Relaxed structures from a DFT study of these cases:
- a 2-atom Au cluster on monolayer 1T-PtSe2
- a single Au adatom on monolayer 1T-PtSe2
- a 3-atom Au cluster on monolayer 1T-PtSe2
- a 4-atom Au cluster on monolayer 1T-PtSe2
- a 5-atom Au cluster on monolayer 1T-PtSe2
- a 6-atom Au cluster on monolayer 1T-PtSe2

They can include metastable forms and reference structures, such as a clean host or a free molecule. Learned potentials proposed many of the starting structures, and made any amorphous part.

A slab (AuPt16Se32, net moment 1 μB), relaxed in r2SCAN+rVV10:
49
Lattice="14.7368 0 0 7.3684 12.7624 0 0 0 21.2" pbc="T T F"
Se 7.358 2.121 2.021
Se 11.053 2.131 2.009
Se 14.748 2.12 2.023
Se 3.684 2.153 1.988
Se 5.531 5.326 1.988
Se 9.214 5.316 2.01
Se 12.891 5.316 2.008
Se 16.574 5.327 1.986
Se 7.364 8.501 1.989
Se 11.052 8.519 2.021
Se 14.741 8.5 1.985
Se 18.421 8.508 1.973
Se 9.187 11.685 1.989
Se 12.915 11.688 1.987
Se 16.589 11.698 1.986
Se 20.253 11.697 1.987
Pt 3.684 0.001 3.263
Pt 5.519 3.209 3.335
Pt 9.209 3.189 3.337
Pt 12.897 3.19 3.337
Pt 16.588 3.21 3.335
Pt 3.685 6.384 3.311
Pt 7.368 6.382 3.325
Pt 11.053 6.383 3.338
Pt 14.739 6.383 3.322
Pt 9.192 9.57 3.336
Pt 12.913 9.57 3.333
Pt 16.581 9.571 3.309
Pt 20.259 9.569 3.312
Pt 14.749 12.747 3.333
Pt 22.092 12.745 3.336
Pt 18.421 12.761 3.324
Se 5.521 7.447 4.642
Se 16.585 7.449 4.639
Se 18.42 10.629 4.64
Se 1.859 1.053 4.659
Se 5.508 1.053 4.659
Se 9.215 1.058 4.659
Se 12.89 1.058 4.66
Se 3.685 4.276 4.658
Se 7.367 4.261 4.66
Se 11.054 4.254 4.661
Se 14.739 4.263 4.66
Se 9.205 7.444 4.661
Se 12.903 7.443 4.659
Se 7.349 10.623 4.659
Se 14.755 10.624 4.656
Se 11.052 10.658 4.658
Au 3.651 0.032 6.375

A slab (AuPt16Se32, net moment 0.5 μB), relaxed in r2SCAN+rVV10:
49
Lattice="14.7368 0 0 7.3684 12.7624 0 0 0 21.2" pbc="T T F"
Se 7.374 2.124 1.995
Se 11.053 2.127 2.004
Se 14.731 2.124 1.996
Se 3.684 2.167 1.952
Se 5.492 5.298 1.952
Se 9.221 5.327 2.012
Se 12.885 5.326 2.012
Se 16.616 5.296 1.952
Se 7.381 8.513 2.012
Se 11.053 8.509 2.022
Se 14.724 8.512 2.012
Se 18.421 8.514 1.996
Se 9.212 11.686 2.012
Se 12.892 11.686 2.012
Se 16.579 11.699 2.005
Se 20.263 11.699 2.005
Pt 0.001 0 3.328
Pt 3.684 0.016 3.312
Pt 7.367 0.001 3.327
Pt 11.053 0 3.329
Pt 1.846 3.192 3.305
Pt 5.523 3.193 3.303
Pt 9.21 3.192 3.327
Pt 12.896 3.192 3.328
Pt 3.685 6.377 3.305
Pt 7.354 6.373 3.311
Pt 14.751 6.372 3.312
Pt 5.527 9.57 3.328
Pt 16.579 9.57 3.328
Pt 11.053 6.382 3.352
Pt 9.21 9.572 3.352
Pt 12.895 9.572 3.351
Se 1.849 1.074 4.64
Se 5.519 1.075 4.638
Se 3.685 4.254 4.63
Se 7.355 4.254 4.638
Se 14.75 4.254 4.639
Se 5.52 7.433 4.639
Se 16.585 7.433 4.638
Se 9.207 1.065 4.651
Se 12.897 1.065 4.652
Se 11.052 4.248 4.663
Se 9.225 7.454 4.693
Se 12.88 7.454 4.693
Se 7.363 10.638 4.663
Se 11.053 10.619 4.692
Se 14.743 10.639 4.662
Se 18.421 10.632 4.651
Au 11.055 8.497 6.37

A slab (AuPt16Se32, net moment 0.5 μB), relaxed in PBEsol:
49
Lattice="14.8016 0 0 7.4008 12.8186 0 0 0 21.2933" pbc="T T F"
Se 7.405 2.134 2.041
Se 11.101 2.137 2.045
Se 14.797 2.134 2.041
Se 3.7 2.176 2.003
Se 5.515 5.321 2.003
Se 16.689 5.32 2.002
Se 18.502 8.551 2.041
Se 20.353 11.75 2.045
Se 16.651 11.75 2.045
Se 9.258 5.35 2.056
Se 12.944 5.35 2.056
Se 7.412 8.547 2.056
Se 11.101 8.546 2.06
Se 14.791 8.548 2.056
Se 9.255 11.74 2.056
Se 12.948 11.74 2.056
Pt 0.001 0 3.341
Pt 3.7 0.015 3.33
Pt 7.4 0 3.341
Pt 11.101 0 3.34
Pt 1.853 3.206 3.323
Pt 5.548 3.206 3.323
Pt 9.25 3.205 3.341
Pt 12.952 3.205 3.341
Pt 3.701 6.406 3.324
Pt 7.388 6.402 3.33
Pt 14.815 6.402 3.329
Pt 5.551 9.613 3.341
Pt 16.652 9.613 3.341
Pt 11.101 6.41 3.363
Pt 9.251 9.614 3.363
Pt 12.951 9.614 3.363
Se 1.856 1.078 4.625
Se 5.545 1.078 4.625
Se 9.25 1.069 4.634
Se 12.952 1.069 4.634
Se 3.701 4.273 4.621
Se 7.389 4.273 4.625
Se 11.101 4.266 4.644
Se 14.813 4.273 4.625
Se 5.545 7.468 4.626
Se 16.658 7.468 4.625
Se 7.395 10.686 4.644
Se 14.807 10.686 4.645
Se 18.502 10.681 4.634
Se 9.274 7.491 4.675
Se 12.928 7.491 4.675
Se 11.101 10.656 4.675
Au 11.104 8.539 6.325

A slab (AuPt16Se32, net moment 0.5 μB), relaxed in rev-vdW-DF2:
49
Lattice="14.8747 0 0 7.4374 12.8819 0 0 0 21.3984" pbc="T T F"
Se 7.443 2.144 2.025
Se 11.156 2.147 2.033
Se 14.869 2.144 2.026
Se 3.719 2.186 1.984
Se 5.543 5.348 1.984
Se 16.77 5.347 1.983
Se 9.305 5.375 2.041
Se 13.007 5.375 2.041
Se 7.448 8.591 2.041
Se 11.156 8.588 2.048
Se 14.864 8.591 2.041
Se 18.593 8.594 2.026
Se 9.299 11.797 2.041
Se 13.013 11.797 2.041
Se 16.734 11.809 2.033
Se 20.453 11.809 2.033
Pt 3.719 0.014 3.345
Pt 1.863 3.222 3.336
Pt 5.575 3.222 3.336
Pt 3.719 6.437 3.337
Pt 7.425 6.434 3.345
Pt 14.888 6.434 3.344
Pt 0.001 0 3.359
Pt 7.436 0 3.359
Pt 11.156 0 3.36
Pt 9.296 3.221 3.359
Pt 13.016 3.221 3.359
Pt 11.156 6.441 3.381
Pt 5.578 9.661 3.359
Pt 9.297 9.661 3.381
Pt 13.015 9.661 3.381
Pt 16.734 9.661 3.359
Se 1.866 1.084 4.672
Se 5.572 1.084 4.672
Se 9.295 1.075 4.684
Se 13.018 1.075 4.685
Se 3.719 4.294 4.664
Se 7.425 4.294 4.671
Se 11.156 4.288 4.695
Se 14.887 4.294 4.672
Se 5.572 7.504 4.672
Se 9.317 7.527 4.722
Se 12.994 7.527 4.722
Se 16.74 7.503 4.672
Se 7.432 10.738 4.695
Se 11.156 10.711 4.721
Se 14.88 10.738 4.695
Se 18.593 10.732 4.685
Au 11.158 8.583 6.459

A slab (Au2Pt16Se32), relaxed in r2SCAN+rVV10:
50
Lattice="14.7368 0 0 7.3684 12.7624 0 0 0 21.2" pbc="T T F"
Se 12.895 5.383 1.928
Se 11.099 8.484 1.94
Se 3.682 2.125 2.017
Se 7.361 2.127 2.005
Se 11.045 2.116 1.995
Se 14.741 2.084 2.033
Se 5.525 5.309 2.002
Se 9.202 5.312 1.988
Se 16.581 5.304 1.99
Se 7.361 8.507 1.995
Se 14.748 8.517 1.969
Se 18.427 8.512 2.003
Se 9.181 11.722 2.034
Se 12.888 11.709 1.995
Se 16.586 11.704 2.007
Se 20.271 11.707 2.053
Pt 3.681 0 3.342
Pt 7.365 -0.001 3.328
Pt 1.839 3.186 3.339
Pt 5.525 3.19 3.34
Pt 9.209 3.19 3.324
Pt 12.891 3.22 3.279
Pt 3.681 6.376 3.321
Pt 7.368 6.378 3.324
Pt 11.056 6.384 3.295
Pt 14.738 6.391 3.294
Pt 5.518 9.559 3.348
Pt 9.236 9.554 3.294
Pt 12.905 9.568 3.299
Pt 16.583 9.574 3.324
Pt 11.041 0 3.355
Pt 22.102 12.76 3.418
Se 11.06 4.27 4.623
Se 14.72 4.273 4.626
Se 9.226 7.439 4.63
Se 12.898 7.445 4.622
Se 16.574 7.442 4.643
Se 11.063 10.615 4.636
Se 14.735 10.63 4.646
Se 1.858 1.073 4.703
Se 5.528 1.058 4.662
Se 9.201 1.068 4.667
Se 12.847 1.135 4.674
Se 3.679 4.259 4.658
Se 7.375 4.258 4.657
Se 5.522 7.431 4.66
Se 7.394 10.563 4.663
Se 18.409 10.625 4.681
Au 6.594 10.996 6.96
Au 12.614 0.382 7.089

A slab (Au2Pt16Se32), relaxed in r2SCAN+rVV10:
50
Lattice="14.7368 0 0 7.3684 12.7624 0 0 0 21.2" pbc="T T F"
Se 3.682 2.115 1.986
Se 7.38 2.122 1.995
Se 11.051 2.126 1.999
Se 14.726 2.121 1.996
Se 5.537 5.324 1.984
Se 9.211 5.32 2.007
Se 12.893 5.32 2.006
Se 16.568 5.322 1.986
Se 7.371 8.508 2.007
Se 11.053 8.509 2.01
Se 14.734 8.507 2.007
Se 18.422 8.52 1.995
Se 9.212 11.696 2.006
Se 12.892 11.696 2.006
Se 16.579 11.699 2
Se 20.262 11.699 1.999
Pt 3.684 0 3.333
Pt 11.053 0 3.327
Pt 5.541 3.183 3.309
Pt 9.213 3.19 3.328
Pt 12.892 3.189 3.326
Pt 16.564 3.182 3.313
Pt 7.368 6.381 3.333
Pt 11.053 6.381 3.334
Pt 14.737 6.381 3.333
Pt 18.421 6.397 3.31
Pt 5.527 9.574 3.327
Pt 9.211 9.572 3.336
Pt 12.895 9.572 3.336
Pt 16.579 9.574 3.326
Pt 7.366 12.761 3.327
Pt 14.739 12.761 3.326
Se 3.686 4.255 4.576
Se 1.838 1.068 4.653
Se 5.531 1.07 4.653
Se 9.212 1.063 4.654
Se 12.893 1.063 4.654
Se 7.365 4.248 4.653
Se 14.738 4.248 4.654
Se 11.054 4.253 4.657
Se 5.52 7.446 4.653
Se 9.21 7.444 4.662
Se 12.897 7.444 4.662
Se 16.586 7.445 4.653
Se 7.367 10.637 4.657
Se 11.053 10.638 4.662
Se 14.74 10.637 4.657
Se 18.421 10.637 4.654
Au 3.706 4.279 6.949
Au 3.711 4.299 9.431

A slab (Au2Pt16Se32), relaxed in r2SCAN+rVV10:
50
Lattice="14.7368 0 0 7.3684 12.7624 0 0 0 21.2" pbc="T T F"
Se 14.715 8.569 1.922
Se 16.516 11.689 1.925
Se 3.701 2.105 2.031
Se 7.381 2.147 2.037
Se 11.036 2.147 1.996
Se 14.736 2.128 1.983
Se 5.554 5.308 2.019
Se 12.867 5.322 1.996
Se 16.596 5.305 1.956
Se 7.391 8.489 2.019
Se 11.043 8.485 2.037
Se 18.43 8.504 1.961
Se 9.239 11.694 2.03
Se 12.858 11.72 2.022
Se 20.282 11.692 1.958
Se 9.235 5.305 2.082
Pt 14.742 6.403 3.244
Pt 18.404 12.747 3.247
Pt 12.901 3.187 3.308
Pt 16.578 3.203 3.312
Pt 3.688 6.382 3.3
Pt 5.528 9.569 3.299
Pt 12.892 9.58 3.319
Pt 16.571 9.577 3.266
Pt 14.728 12.761 3.32
Pt 22.096 12.757 3.312
Pt 3.681 0.001 3.397
Pt 5.531 3.19 3.359
Pt 9.214 3.171 3.389
Pt 7.378 6.376 3.369
Pt 11.072 6.387 3.394
Pt 9.215 9.568 3.357
Se 9.222 1.011 4.641
Se 12.859 1.017 4.597
Se 3.673 4.267 4.649
Se 14.758 4.309 4.599
Se 5.51 7.455 4.645
Se 12.949 7.46 4.641
Se 16.57 7.454 4.589
Se 7.353 10.638 4.648
Se 14.747 10.629 4.62
Se 18.409 10.637 4.591
Se 1.763 1.11 4.712
Se 5.538 1.065 4.694
Se 7.366 4.249 4.705
Se 11.105 4.221 4.734
Se 9.213 7.45 4.705
Se 11.058 10.623 4.694
Au 14.844 2.057 6.57
Au 12.607 3.33 6.664

A slab (Au2Pt16Se32), relaxed in r2SCAN+rVV10:
50
Lattice="14.7368 0 0 7.3684 12.7624 0 0 0 21.2" pbc="T T F"
Se 3.683 2.127 2.012
Se 7.355 2.119 1.996
Se 11.065 2.119 1.987
Se 14.744 2.125 1.994
Se 5.513 5.31 1.996
Se 9.226 5.327 1.977
Se 12.895 5.322 2.007
Se 16.576 5.319 2.01
Se 7.367 8.523 1.987
Se 11.057 8.506 2.007
Se 14.735 8.507 2.012
Se 18.417 8.505 2.005
Se 9.213 11.706 1.994
Se 12.894 11.695 2.01
Se 16.574 11.697 2.005
Se 20.262 11.698 1.996
Pt -0.001 0 3.321
Pt 7.367 -0.001 3.334
Pt 11.054 -0.001 3.323
Pt 5.508 3.18 3.342
Pt 9.226 3.186 3.299
Pt 12.896 3.189 3.32
Pt 16.575 3.189 3.332
Pt 3.683 6.38 3.335
Pt 7.372 6.397 3.3
Pt 11.051 6.38 3.334
Pt 14.735 6.381 3.337
Pt 5.526 9.574 3.323
Pt 9.21 9.574 3.32
Pt 12.894 9.57 3.337
Pt 16.578 9.571 3.333
Pt 11.05 12.76 3.332
Se 9.216 1.073 4.647
Se 12.896 1.063 4.647
Se 11.049 4.244 4.649
Se 7.401 4.273 4.587
Se 5.537 7.445 4.647
Se 9.2 7.447 4.649
Se 7.369 10.637 4.647
Se 1.836 1.06 4.656
Se 5.523 1.057 4.666
Se 14.732 4.25 4.655
Se 3.677 4.254 4.666
Se 12.891 7.442 4.665
Se 16.58 7.445 4.662
Se 11.046 10.634 4.655
Se 14.738 10.636 4.662
Se 18.424 10.637 4.654
Au 8.126 4.677 6.827
Au 9.147 5.246 9.02

A slab (Au2Pt16Se32), relaxed in r2SCAN+rVV10:
50
Lattice="14.7368 0 0 7.3684 12.7624 0 0 0 21.2" pbc="T T F"
Se 3.681 2.125 2.006
Se 7.368 2.127 1.999
Se 11.053 2.13 1.998
Se 14.737 2.124 2.008
Se 5.538 5.31 1.992
Se 9.213 5.317 1.998
Se 12.888 5.314 2.003
Se 16.573 5.309 1.992
Se 7.37 8.511 2.006
Se 11.05 8.51 2.008
Se 14.725 8.507 1.991
Se 18.434 8.515 1.98
Se 9.21 11.698 2.011
Se 12.892 11.697 2.006
Se 16.578 11.713 1.99
Se 20.266 11.698 2.006
Pt 0 -0.001 3.336
Pt 3.684 0 3.334
Pt 7.368 0.002 3.325
Pt 11.053 0.002 3.324
Pt 1.842 3.191 3.333
Pt 5.528 3.189 3.326
Pt 9.21 3.19 3.324
Pt 12.892 3.188 3.33
Pt 3.7 6.375 3.306
Pt 7.37 6.38 3.325
Pt 11.049 6.38 3.33
Pt 14.72 6.372 3.326
Pt 5.526 9.571 3.331
Pt 9.21 9.572 3.336
Pt 12.894 9.571 3.333
Pt 16.581 9.588 3.304
Se 16.593 7.454 4.578
Se 14.746 10.635 4.649
Se 18.413 10.636 4.65
Se 1.843 1.065 4.662
Se 5.529 1.065 4.656
Se 9.211 1.065 4.651
Se 12.891 1.063 4.657
Se 3.689 4.261 4.651
Se 7.37 4.253 4.651
Se 11.049 4.252 4.655
Se 14.733 4.253 4.659
Se 5.523 7.438 4.651
Se 9.209 7.442 4.657
Se 12.892 7.442 4.659
Se 7.365 10.634 4.662
Se 11.055 10.635 4.661
Au 16.92 7.686 6.92
Au 17.386 8.018 9.336

A slab (Au2Pt16Se32), relaxed in PBEsol:
50
Lattice="14.8016 0 0 7.4008 12.8186 0 0 0 21.2933" pbc="T T F"
Se 14.803 2.135 2.015
Se 11.079 2.156 2.039
Se 16.668 5.331 1.994
Se 12.922 5.352 2.04
Se 18.511 8.54 1.996
Se 14.776 8.609 1.965
Se 16.584 11.741 1.965
Se 20.369 11.743 1.993
Se 3.723 2.108 2.08
Se 7.415 2.157 2.088
Se 5.583 5.328 2.063
Se 9.281 5.326 2.137
Se 7.429 8.524 2.063
Se 11.089 8.521 2.09
Se 9.286 11.745 2.08
Se 12.908 11.776 2.075
Pt 12.958 3.201 3.311
Pt 16.652 3.216 3.317
Pt 3.705 6.411 3.307
Pt 14.808 6.434 3.254
Pt 5.552 9.609 3.305
Pt 12.947 9.624 3.335
Pt 16.645 9.618 3.274
Pt 14.792 12.817 3.336
Pt 18.484 12.8 3.254
Pt 22.192 12.813 3.318
Pt 3.695 0.003 3.429
Pt 5.557 3.203 3.378
Pt 9.255 3.182 3.416
Pt 7.411 6.404 3.388
Pt 11.123 6.417 3.421
Pt 9.255 9.609 3.378
Se 9.265 1.009 4.627
Se 12.921 1.029 4.581
Se 3.687 4.288 4.628
Se 14.821 4.319 4.58
Se 5.532 7.489 4.626
Se 13.011 7.497 4.628
Se 16.646 7.487 4.568
Se 7.38 10.686 4.628
Se 14.814 10.674 4.605
Se 18.491 10.682 4.567
Se 1.755 1.124 4.694
Se 5.565 1.071 4.688
Se 11.161 4.236 4.722
Se 7.398 4.269 4.697
Se 9.252 7.483 4.698
Se 11.106 10.668 4.688
Au 14.915 2.072 6.487
Au 12.686 3.365 6.573

A slab (Au2Pt16Se32), relaxed in rev-vdW-DF2:
50
Lattice="14.8747 0 0 7.4374 12.8819 0 0 0 21.3984" pbc="T T F"
Se 14.874 2.148 2.013
Se 11.139 2.167 2.026
Se 5.606 5.357 2.049
Se 12.988 5.372 2.026
Se 16.751 5.355 1.986
Se 7.461 8.568 2.049
Se 14.853 8.649 1.951
Se 18.602 8.583 1.99
Se 16.67 11.799 1.954
Se 20.472 11.802 1.987
Se 3.736 2.125 2.061
Se 7.45 2.167 2.067
Se 9.321 5.355 2.112
Se 11.147 8.564 2.067
Se 9.326 11.804 2.06
Se 12.978 11.83 2.052
Pt 13.021 3.217 3.339
Pt 16.733 3.233 3.343
Pt 3.722 6.442 3.331
Pt 14.88 6.463 3.274
Pt 5.579 9.658 3.33
Pt 13.013 9.669 3.35
Pt 16.726 9.666 3.296
Pt 18.576 12.866 3.277
Pt 22.303 12.876 3.343
Pt 3.715 0.001 3.428
Pt 5.583 3.22 3.39
Pt 9.3 3.2 3.421
Pt 7.447 6.436 3.401
Pt 11.176 6.447 3.425
Pt 9.301 9.657 3.389
Pt 14.866 12.88 3.351
Se 12.98 1.027 4.629
Se 14.896 4.35 4.63
Se 16.725 7.524 4.621
Se 18.582 10.736 4.622
Se 9.309 1.02 4.674
Se 1.78 1.12 4.745
Se 5.59 1.075 4.727
Se 3.707 4.307 4.681
Se 7.435 4.289 4.737
Se 5.561 7.525 4.678
Se 9.299 7.52 4.737
Se 13.07 7.53 4.673
Se 7.422 10.738 4.68
Se 11.161 10.723 4.727
Se 14.885 10.728 4.652
Se 11.209 4.26 4.768
Au 14.983 2.076 6.621
Au 12.725 3.361 6.715

A slab (Au2Pt16Se32), relaxed in PBEsol:
50
Lattice="14.8016 0 0 7.4008 12.8186 0 0 0 21.2933" pbc="T T F"
Se 7.382 2.132 2.049
Se 11.114 2.129 2.027
Se 14.81 2.136 2.038
Se 5.537 5.327 2.05
Se 12.951 5.345 2.05
Se 9.266 5.35 2.019
Se 11.105 8.543 2.05
Se 18.498 8.54 2.047
Se 7.401 8.56 2.028
Se 16.645 11.75 2.047
Se 9.255 11.758 2.038
Se 20.353 11.751 2.036
Se 3.708 2.141 2.067
Se 16.65 5.341 2.055
Se 14.799 8.544 2.054
Se 12.95 11.748 2.055
Pt -0.001 0 3.334
Pt 11.103 -0.001 3.332
Pt 9.267 3.2 3.311
Pt 12.952 3.203 3.333
Pt 16.649 3.203 3.349
Pt 7.405 6.426 3.312
Pt 11.099 6.408 3.346
Pt 5.551 9.616 3.332
Pt 9.25 9.615 3.333
Pt 16.651 9.614 3.344
Pt 11.099 12.817 3.349
Pt 7.399 -0.001 3.35
Pt 5.536 3.196 3.377
Pt 3.699 6.408 3.351
Pt 14.799 6.409 3.35
Pt 12.95 9.612 3.35
Se 1.843 1.064 4.641
Se 9.258 1.077 4.628
Se 12.952 1.067 4.629
Se 7.447 4.299 4.587
Se 11.094 4.263 4.632
Se 14.796 4.268 4.639
Se 5.561 7.48 4.628
Se 9.239 7.476 4.633
Se 12.947 7.475 4.647
Se 16.651 7.479 4.644
Se 7.4 10.683 4.629
Se 11.094 10.679 4.639
Se 14.803 10.681 4.644
Se 18.505 10.684 4.633
Se 5.547 1.056 4.659
Se 3.688 4.276 4.659
Au 8.173 4.704 6.821
Au 9.1 5.221 9.065

A slab (Au2Pt16Se32), relaxed in rev-vdW-DF2:
50
Lattice="14.8747 0 0 7.4374 12.8819 0 0 0 21.3984" pbc="T T F"
Se 3.718 2.147 2.042
Se 7.424 2.139 2.026
Se 11.168 2.139 2.016
Se 14.882 2.145 2.024
Se 5.565 5.36 2.026
Se 9.312 5.376 2.007
Se 13.016 5.372 2.037
Se 16.731 5.369 2.04
Se 7.436 8.602 2.017
Se 11.16 8.586 2.037
Se 14.873 8.587 2.042
Se 18.59 8.585 2.035
Se 9.299 11.816 2.024
Se 13.015 11.805 2.04
Se 16.73 11.807 2.035
Se 20.452 11.808 2.026
Pt 9.312 3.216 3.33
Pt 7.441 6.457 3.331
Pt -0.001 0 3.353
Pt 7.436 -0.001 3.366
Pt 11.158 -0.001 3.354
Pt 5.56 3.21 3.373
Pt 13.017 3.219 3.351
Pt 16.731 3.219 3.363
Pt 3.718 6.44 3.366
Pt 11.155 6.44 3.365
Pt 14.873 6.441 3.368
Pt 5.578 9.663 3.354
Pt 9.296 9.663 3.351
Pt 13.015 9.66 3.369
Pt 16.734 9.661 3.365
Pt 11.153 12.88 3.363
Se 7.47 4.313 4.619
Se 1.853 1.07 4.688
Se 5.574 1.067 4.699
Se 9.302 1.083 4.679
Se 13.017 1.073 4.68
Se 3.711 4.294 4.699
Se 11.153 4.283 4.681
Se 14.87 4.29 4.687
Se 5.589 7.514 4.68
Se 9.286 7.517 4.681
Se 13.012 7.512 4.697
Se 16.736 7.515 4.694
Se 7.438 10.736 4.68
Se 11.15 10.733 4.688
Se 14.876 10.736 4.694
Se 18.596 10.736 4.686
Au 8.202 4.721 6.88
Au 9.233 5.295 9.093

A slab (Au3Pt16Se32, net moment 1 μB), relaxed in r2SCAN+rVV10:
51
Lattice="14.7368 0 0 7.3684 12.7624 0 0 0 21.2" pbc="T T F"
Se 3.684 2.125 2.014
Se 7.369 2.132 2.006
Se 11.054 2.119 2.02
Se 14.758 2.1 2.032
Se 5.527 5.31 1.998
Se 9.21 5.312 2.004
Se 12.891 5.349 1.976
Se 16.571 5.357 1.957
Se 7.36 8.499 1.995
Se 11.088 8.486 1.965
Se 14.732 8.509 1.97
Se 18.407 8.51 1.977
Se 9.187 11.725 2.033
Se 12.902 11.696 1.981
Se 16.584 11.701 1.999
Se 20.254 11.696 2.031
Pt 5.529 3.191 3.337
Pt 9.211 3.191 3.338
Pt 12.901 3.217 3.325
Pt 16.588 3.231 3.319
Pt 7.367 6.375 3.327
Pt 11.055 6.384 3.321
Pt 14.736 6.393 3.308
Pt 18.416 6.383 3.306
Pt 9.226 9.552 3.301
Pt 12.899 9.573 3.309
Pt 16.57 9.569 3.311
Pt 20.245 9.551 3.327
Pt 11.073 12.752 3.334
Pt 14.735 12.761 3.319
Pt 18.396 12.747 3.354
Pt 22.094 12.755 3.395
Se 3.687 4.275 4.649
Se 14.737 4.282 4.647
Se 5.516 7.433 4.647
Se 9.218 7.441 4.642
Se 16.577 7.448 4.633
Se 12.899 7.452 4.641
Se 11.054 10.616 4.65
Se 14.734 10.632 4.642
Se 1.898 1.099 4.672
Se 5.537 1.058 4.658
Se 9.193 1.061 4.665
Se 12.858 1.09 4.657
Se 7.371 4.256 4.661
Se 11.057 4.268 4.654
Se 7.376 10.548 4.656
Se 18.406 10.614 4.665
Au 13.645 0.516 6.888
Au 1.601 0.496 7.101
Au 7.57 11.004 7.158

A slab (Au3Pt16Se32, net moment 1 μB), relaxed in r2SCAN+rVV10:
51
Lattice="14.7368 0 0 7.3684 12.7624 0 0 0 21.2" pbc="T T F"
Se 16.574 5.39 1.923
Se 14.768 8.492 1.931
Se 18.391 8.501 1.93
Se 7.374 2.148 2.023
Se 11.049 2.146 2.025
Se 5.548 5.314 2.025
Se 12.874 5.313 2.03
Se 7.354 8.485 1.978
Se 11.065 8.487 1.98
Se 9.209 11.702 1.992
Se 12.893 11.725 1.974
Se 16.579 11.717 1.982
Se 20.263 11.724 1.977
Se 3.659 2.129 2.051
Se 14.765 2.129 2.058
Se 9.211 5.334 2.06
Pt 7.369 0.007 3.318
Pt 11.052 0.006 3.322
Pt 16.58 3.236 3.346
Pt 14.748 6.384 3.296
Pt 18.41 6.387 3.289
Pt 9.21 9.57 3.278
Pt 12.913 9.57 3.272
Pt 16.578 9.574 3.281
Pt 20.243 9.568 3.272
Pt 7.363 12.739 3.344
Pt 11.059 12.74 3.339
Pt 5.519 3.193 3.352
Pt 9.212 3.2 3.367
Pt 12.904 3.192 3.354
Pt 7.336 6.385 3.371
Pt 11.086 6.385 3.372
Se 5.486 7.468 4.638
Se 12.936 7.467 4.642
Se 16.581 7.453 4.605
Se 7.346 10.599 4.617
Se 11.069 10.604 4.619
Se 14.737 10.628 4.612
Se 18.419 10.627 4.615
Se 5.524 1.055 4.66
Se 9.21 1.056 4.66
Se 12.896 1.055 4.664
Se 3.674 4.284 4.657
Se 7.359 4.255 4.696
Se 11.065 4.255 4.697
Se 14.746 4.282 4.666
Se 9.212 7.489 4.664
Se 1.844 0.851 4.808
Au 9.212 11.851 6.587
Au 9.228 8.88 6.678
Au 9.206 10.385 8.735

A slab (Au3Pt16Se32, net moment 1 μB), relaxed in r2SCAN+rVV10:
51
Lattice="14.7368 0 0 7.3684 12.7624 0 0 0 21.2" pbc="T T F"
Se 3.68 2.125 2.006
Se 7.369 2.129 2.016
Se 11.041 2.137 2.015
Se 14.717 2.188 1.972
Se 5.528 5.317 2.017
Se 9.204 5.314 2.021
Se 12.904 5.322 1.982
Se 16.582 5.322 1.994
Se 7.371 8.494 2.015
Se 11.061 8.515 1.982
Se 14.743 8.512 1.98
Se 18.414 8.502 1.998
Se 9.254 11.651 1.972
Se 12.9 11.7 1.994
Se 16.57 11.695 1.998
Se 20.258 11.696 1.992
Pt 0.03 0.017 3.277
Pt 5.521 3.188 3.337
Pt 12.885 3.238 3.334
Pt 16.575 3.197 3.325
Pt 11.056 6.383 3.322
Pt 14.74 6.389 3.314
Pt 18.419 6.381 3.333
Pt 9.247 9.54 3.334
Pt 12.903 9.57 3.314
Pt 16.575 9.569 3.322
Pt 20.243 9.554 3.336
Pt 11.056 12.755 3.325
Pt 14.735 12.761 3.333
Pt 18.395 12.754 3.336
Pt 9.205 3.192 3.353
Pt 7.367 6.376 3.353
Se 1.831 1.057 4.629
Se 12.889 1.086 4.593
Se 12.898 7.447 4.641
Se 7.385 10.62 4.592
Se 5.523 1.058 4.66
Se 9.203 1.058 4.674
Se 7.36 4.249 4.675
Se 3.678 4.253 4.66
Se 11.049 4.265 4.677
Se 14.74 4.273 4.656
Se 5.518 7.441 4.675
Se 9.218 7.436 4.677
Se 16.573 7.447 4.652
Se 11.071 10.628 4.656
Se 14.736 10.629 4.652
Se 18.409 10.629 4.662
Au 13.088 0.639 6.939
Au 7.097 11.019 6.938
Au 21.132 12.201 9.129

A slab (Au3Pt16Se32), relaxed in r2SCAN+rVV10:
51
Lattice="14.7368 0 0 7.3684 12.7624 0 0 0 21.2" pbc="T T F"
Se 3.691 2.144 1.98
Se 7.362 2.146 1.978
Se 11.055 2.123 2
Se 14.735 2.124 2.002
Se 5.526 5.319 1.964
Se 9.189 5.314 1.973
Se 12.897 5.312 2.001
Se 16.6 5.313 1.977
Se 7.356 8.497 1.979
Se 11.066 8.517 2.029
Se 14.724 8.512 2.028
Se 18.434 8.496 1.98
Se 9.213 11.702 2.014
Se 12.892 11.691 2.034
Se 16.578 11.7 2.01
Se 20.263 11.703 2.003
Pt 3.679 0.031 3.338
Pt 7.373 0.031 3.333
Pt 11.054 0.001 3.334
Pt 14.735 0.001 3.335
Pt 1.847 3.193 3.314
Pt 5.526 3.201 3.312
Pt 9.206 3.194 3.311
Pt 12.895 3.187 3.33
Pt 3.692 6.377 3.313
Pt 7.359 6.378 3.311
Pt 11.035 6.362 3.32
Pt 14.754 6.361 3.325
Pt 5.526 9.568 3.315
Pt 9.186 9.562 3.33
Pt 16.603 9.561 3.329
Pt 12.896 9.57 3.393
Se 11.042 4.249 4.647
Se 14.746 4.245 4.65
Se 3.688 4.257 4.64
Se 7.366 4.258 4.638
Se 5.527 7.441 4.642
Se 1.838 1.081 4.656
Se 5.528 1.089 4.664
Se 9.213 1.081 4.652
Se 12.894 1.064 4.659
Se 9.196 7.431 4.654
Se 12.894 7.369 4.657
Se 16.593 7.433 4.659
Se 7.355 10.628 4.654
Se 18.432 10.629 4.653
Se 11.001 10.662 4.658
Se 14.789 10.662 4.652
Au 11.545 10.196 7.026
Au 14.217 10.19 7.006
Au 12.876 7.903 7.118
